[r2SCAN] HgAs2O6 (P-31m, trigonal): hole mass (in the ab plane) = 1.3 m_e, hole mass (along c) = 0.74 m_e
[r²SCAN shifted to the HSE06 gap] Fr3Hg2F9 (P-3m1, trigonal): refractive index at long wavelengths = 3.60, electronic permittivity = 13.0, refractive index at 589 nm = 0.61, birefringence at long wavelengths = 1.191, birefringence at 589 nm = 0.125, onset of direct absorption at 1 per μm = 0.47 eV
[r²SCAN+rVV10] C15H13ClO5 (P-1): energy above hull = 255 meV/atom, cohesive energy = 5.04 eV/atom, density = 1.56 g/cm³
[r²SCAN + SOC] Zn3PAt3 (Pm, monoclinic): valence spin splitting = 9 meV, valence spin splitting coefficient α = 0.46 eV Å, conduction spin splitting = 30 meV, conduction spin splitting coefficient α = 0.98 eV Å
[r²SCAN+U] O′3-type Na3Co2SbO6: electrons per atom (filled shells, Co 3d) = 7.2, band centre from the valence band top (filled shells, Co 3d) = -2.61 eV, electrons per atom (filled shells, Sb 5s) = 0.7, band centre from the valence band top (filled shells, Sb 5s) = -8.35 eV, electrons per atom (filled shells, Sb 5p) = 1.1, band centre from the valence band top (filled shells, Sb 5p) = -5.21 eV
[HSE06] MnIn3Br5 (I4/mcm): calculated least direct gap = 2.27 eV
[r²SCAN+U] Rb4Fe2O5 (C2/c): elastic constant (C46) = 4.3 GPa
[r2SCAN] Mg3Rh2Ag2 (Cmmm, orthorhombic): mean interband ε2 from 800 to 2500 nm = 35